DFT results

[HSE] ZrNiSb [P63mc] (remark: doubtful: it includes the strain energy of another functional's geometry): ΔE_f = -0.76 eV per atom
[GGA-PBEsol] Mo8CuAg [P-1]: ΔE_f = 0.30 eV per atom
[SevenNet-l3i5 (machine-learned potential)] SrSc2O4 (strontium scandate) [Pnma]: ΔE_f = -3.35 eV per atom
[GGA-PBEsol] WTi5C6 [P-6m2]: ΔE_f = -0.22 eV per atom
[HSE] Ba2ZrHfO6 [P4/mmm]: ΔE_f = -3.52 eV per atom
[GGA-PBEsol] K2GaYO4 [P2/m]: ΔE_f = -2.21 eV per atom
[optB86b-vdW] InGeTe2 [R-3m]: ΔE_f = -0.20 eV per atom
[vdW-DF2] Ba2HFI2 [P-4m2]: ΔE_f = -2.39 eV per atom